Q: What does r2SCAN+U give for KScPuBr6 (potassium scandium plutonium bromide) in P-31c, #163?
A: The magnetisation is 0.21 T.

Task: estimate the r2SCAN+rVV10 result for the Mössbauer hyperfine parameters of 121Sb in NiAu2Sb6 (nickel gold antimonide) in P-31m, #162.
Answer: isomer shift against InSb (Sb) -1.82 mm/s, quadrupole coupling (Sb) 2.98 mm/s, field gradient Vzz (Sb) -6.79 ×10²¹ V/m² and field gradient's asymmetry (Sb) 0.64

Task: estimate the DFT (r2SCAN) result for LaPtGa3 in I-4m2.
Answer: resistivity times mean free path along worst axis 15.1 ×10⁻¹⁶ Ω m²

Q: What does r2SCAN shifted to the HSE06 gap give for silver zinc phosphate in I-4, #82?
A: The refractive index at 589 nm (across c) is 1.69 and the refractive index at 589 nm (along c) is 1.68.

Task: estimate the DFT (r2SCAN) result for intermetallic Cu2AuGa in Pmmn, #59 (remark: metallic, and in good metals electrons carry most of the heat).
Answer: bulk over shear modulus 3.62, longitudinal sound speed 4.09 km/s, transverse sound speed 1.84 km/s, mean sound speed 2.07 km/s, Debye temperature 257 K and minimum lattice thermal conductivity 0.75 W/(m K)

Q: What does r2SCAN+rVV10 shifted to the HSE06 gap give for Rb3TlTh2S6 (rubidium thallium thorium sulfide) in C2/m, #12?
A: The calculated onset above band gap is 0.75 eV, the onset of direct absorption at 10 per μm is 3.16 eV, the direct absorption at 589 nm is 0.00 per μm and the efficiency of an ideal solar cell 0.5 μm thick by direct absorption is 5.0 %.

Task: estimate the DFT (r2SCAN) result for NdCu4P2 in Pnnm.
Answer: mean Bader basin volume (Nd) 18.1 Å³, mean Bader basin volume (Cu) 12.1 Å³ and mean Bader basin volume (P) 18.3 Å³

Task: estimate the DFT (r2SCAN) result for intermetallic Zr2Fe3Ga4 in Fmmm, #69.
Answer: log moment slope with log volume 1.26 and hydrostatic bulk modulus 131 GPa

Q: What does r2SCAN+U+rVV10 give for Cs4KCr3Cl12 (cesium potassium chromium chloride) in I4/mmm, #139?
A: The nearest neighbours (Cr–Cl) is 2.31 Å, the nearest neighbours (K–Cl) is 2.81 Å and the nearest neighbours (Cs–Cl) is 3.65 Å.

Q: What does DFT (r2SCAN) give for ScNbB4 (scandium niobium boride) in Immm, #71?
A: The electrons per atom (filled shells, Sc 3d) is 1.9, the band centre from the Fermi level (filled shells, Sc 3d) is -3.50 eV, the electrons per atom (filled shells, Nb 4d) is 4.0, the band centre from the Fermi level (filled shells, Nb 4d) is -3.83 eV, the electrons per atom (filled shells, B 2p) is 2.5 and the band centre from the Fermi level (filled shells, B 2p) is -4.98 eV.

Task: estimate the r2SCAN+rVV10 result for intermetallic Ba2NiRhBi4 in Amm2, #38.
Answer: field gradient Vzz (Ni) 0.92 ×10²¹ V/m², field gradient's asymmetry (Ni) 0.61, quadrupole coupling size (Ni) 3.60 MHz, highest NQR line (Ni) 1.91 MHz, field gradient Vzz (Rh) -0.26 ×10²¹ V/m² and field gradient's asymmetry (Rh) 0.06

Q: What does DFT (r2SCAN) give for intermetallic MnPtZn2 in Fm-3m, #225?
A: The mean Bader charge (Mn) is 0.75 e, the mean Bader charge (Pt) is -1.30 e and the mean Bader charge (Zn) is 0.28 e.

Task: estimate the r2SCAN+U result for Ca3Mn2O7 (calcium manganese oxide) in I4/mmm, #139.
Answer: electrons per atom (filled shells, Mn 3d) 4.8, band centre from the valence band top (filled shells, Mn 3d) -4.24 eV, electrons per atom (filled shells, O 2p) 5.2 and band centre from the valence band top (filled shells, O 2p) -2.45 eV

Task: estimate the r2SCAN+rVV10 result for Cs2CdNp2Se6 (cesium cadmium neptunium selenide) in C2/m, #12.
Answer: hole mass (along a) 1.2 m_e, hole mass (along b) 11 m_e and hole mass (normal to the ab plane) 27 m_e

Q: What does r2SCAN shifted to the HSE06 gap give for Ba2ZnSbO6 in R-3m?
A: The refractive index at long wavelengths is 2.62, the electronic permittivity is 6.84, the refractive index at 589 nm is 1.78, the birefringence at long wavelengths is 0.584, the birefringence at 589 nm is 0.458 and the onset of direct absorption at 1 per μm is 1.02 eV.

Q: What does DFT (r2SCAN) give for intermetallic CoPtSn4 in R-3m, #166?
A: The volume is 20.9 Å³ per atom.